aqueous [InF3(H2O)4] complex, pentagonal bipyramidal, singlet
functional: ωB97M-V/SMD//B3LYP-D4 with no outer waters
minimum indium–fluorine Wiberg bond index: 0.38
greatest Wiberg index W(In–F): 0.45
smallest Wiberg bond order among the In–OH2 bonds: 0.21
max. WBI(In–OH2): 0.23